Calculated properties

| compound | symmetry | system | method | remark | result |
|---|---|---|---|---|---|
| Mg₂Zn₃Se₂Te₃ | R3m, No. 160 | - | r²SCAN | - | lowest ω_opt(Γ) (< 0 if imaginary) 29.34 cm^-1; direction-averaged lattice contribution to the thermal conductivity at room temperature 7.481 W m-1 K-1; lattice thermal conductivity perpendicular to the c axis at room temperature 8.576 W m-1 K-1; direction-averaged lattice contribution to the thermal conductivity at room temperature with every element isotopically pure 7.782 W m-1 K-1 |
| RbKCd₂Sb₂ | P-3m1, No. 164 | - | BEEF-vdW | - | lowest ω_opt(Γ) (< 0 if imaginary) 32.61 cm^-1 |
| MnCo₂Pb | Fm-3m, No. 225 | - | HSE | doubtful | lowest ω_opt(Γ) (< 0 if imaginary) 139.3 cm^-1 |
| Se | C2/m, No. 12 | at 1 GPa | rVV10 | - | lowest ω_opt(Γ) (< 0 if imaginary) 21.02 cm^-1 |
| Al3BN2P2 | P-4m2 | - | GGA-PBEsol | - | lowest ω_opt(Γ) (< 0 if imaginary) 159.4 cm^-1 |
| Mn₂FeAl₃ | P4/mmm, No. 123 | +4.5% shear strain between [001] and [110] | GGA-PBEsol | - | lowest ω_opt(Γ) (< 0 if imaginary) 160.9 cm^-1 |
| Ti3InN2 | P63/mmc | - | SevenNet-l3i5 (machine-learned potential) | - | lowest ω_opt(Γ) (< 0 if imaginary) 49.14 cm^-1 |
| Cu₄AgAl₅ | P4/mmm, No. 123 | - | PET-OMat-S (machine-learned potential) | - | lowest ω_opt(Γ) (< 0 if imaginary) 35.35 cm^-1 |
| Nb₂Al | I4/mmm, No. 139 | - | r²SCAN | - | lowest ω_opt(Γ) (< 0 if imaginary) 174.5 cm^-1 |
| Ba₂ZrTiN₄ | P4mm, No. 99 | - | MACE-MPA-0 (machine-learned potential) | - | lowest ω_opt(Γ) (< 0 if imaginary) 74.95 cm^-1 |
| MgLa₂SiO₆ | R-3, No. 148 | - | LDA+U | - | lowest ω_opt(Γ) (< 0 if imaginary) 37.41 cm^-1; average high-frequency dielectric constant 4.728; mean long-wavelength refractive index 2.174; birefringence (ne − no) -0.019 |
| Li₂PbI₄ | C2/m, No. 12 | - | r²SCAN | - | lowest ω_opt(Γ) (< 0 if imaginary) 27.58 cm^-1; average high-frequency dielectric constant 4.134; mean long-wavelength refractive index 2.033 |
| W₂AuPd₃ | Pmm2, No. 25 | +2.4% uniaxial strain along [001], other dimensions held | EAM (force field) | - | lowest ω_opt(Γ) (< 0 if imaginary) 22.07 cm^-1 |
| MgAg₂Cu | I4/mmm, No. 139 | +2.4% biaxial strain in the (110) plane | r²SCAN | - | lowest ω_opt(Γ) (< 0 if imaginary) 81.29 cm^-1 |
| SiH₃Br | Pmn2₁, No. 31 | - | rVV10 | - | lowest ω_opt(Γ) (< 0 if imaginary) 35.68 cm^-1 |
| Zr₂P₂TeSe | Imm2, No. 44 | - | GGA-PBEsol | - | lowest ω_opt(Γ) (< 0 if imaginary) 109.1 cm^-1 |
| InHCl2 | R-3m | - | r²SCAN | - | lowest ω_opt(Γ) (< 0 if imaginary) -63.87 cm^-1; average high-frequency dielectric constant 2.895; mean long-wavelength refractive index 1.701; birefringence (ne − no) 0.069 |
| In₂B₄As₃Bi₃ | P3m1, No. 156 | on the lattice of In2B4As3Sb3 | r²SCAN | - | lowest ω_opt(Γ) (< 0 if imaginary) 24.15 cm^-1 |
| CaHfN₂ | P4/nmm, No. 129 | - | GGA-PBEsol | - | lowest ω_opt(Γ) (< 0 if imaginary) -43.11 cm^-1; average high-frequency dielectric constant 6.779; mean long-wavelength refractive index 2.604; birefringence (ne − no) -0.002 |
| Zn₂Sc₂Zr | I4/mmm, No. 139 | - | SevenNet-l3i5 (machine-learned potential) | - | lowest ω_opt(Γ) (< 0 if imaginary) 81.53 cm^-1 |
| CaTlO6I | P312 | - | r2SCAN+D3(BJ)-ATM | - | lowest ω_opt(Γ) (< 0 if imaginary) 46.07 cm^-1; average high-frequency dielectric constant 3.688; mean long-wavelength refractive index 1.921 |
| NbNi₂Si₂ | I4/mmm, No. 139 | - | GGA-PBEsol | - | lowest ω_opt(Γ) (< 0 if imaginary) 161.6 cm^-1; phonon-induced electrical resistivity parallel to the basal plane at room temperature 34.10 micro-ohm cm; c-axis electron-phonon resistivity at room temperature 20.63 micro-ohm cm; dimensionless electron–phonon coupling λel-ph 0.299; electron MFP at room temperature 5.412 nm |
| ScZn₂Ga | P4/mmm, No. 123 | - | PET-OMat-S (machine-learned potential) | - | lowest ω_opt(Γ) (< 0 if imaginary) 109.4 cm^-1 |
| CdI2-type HfTe₂ | - | at 1.5 GPa | r2SCAN+D3(BJ) | - | lowest ω_opt(Γ) (< 0 if imaginary) 102.0 cm^-1 |
| Si₃C | Imm2, No. 44 | -4.5% biaxial strain in the (001) plane | GFN1-xTB (tight binding) | - | lowest ω_opt(Γ) (< 0 if imaginary) 55.32 cm^-1 |
| SnPbInI7 | Cm | - | GGA-PBEsol | - | lowest ω_opt(Γ) (< 0 if imaginary) 11.91 cm^-1; average high-frequency dielectric constant 7.747; mean long-wavelength refractive index 2.783 |
| Rh₂PdAuNi₄Ge₄ | I4mm, No. 107 | -0.8% biaxial strain in the (001) plane | PET-OMAD-S (machine-learned potential) | - | lowest ω_opt(Γ) (< 0 if imaginary) 64.24 cm^-1 |
| TaVGa₂ | Amm2, No. 38 | - | rev-vdW-DF2 | - | lowest ω_opt(Γ) (< 0 if imaginary) 57.90 cm^-1 |
| NbAs | I4₁md, No. 109 | - | GGA-PBEsol | - | lowest ω_opt(Γ) (< 0 if imaginary) 149.6 cm^-1 |
| CoPt₂Sn | P4/mmm, No. 123 | on the lattice of RhPt2Sn | GGA-PBEsol | - | lowest ω_opt(Γ) (< 0 if imaginary) 52.46 cm^-1 |
| LaRhGe3 | I4mm | on the lattice of LaCoGe3 | HSE | - | lowest ω_opt(Γ) (< 0 if imaginary) 117.6 cm^-1 |
| MgGe4O9 | C2 | - | r²SCAN | - | lowest ω_opt(Γ) (< 0 if imaginary) -81.43 cm^-1; average high-frequency dielectric constant 3.309; mean long-wavelength refractive index 1.819 |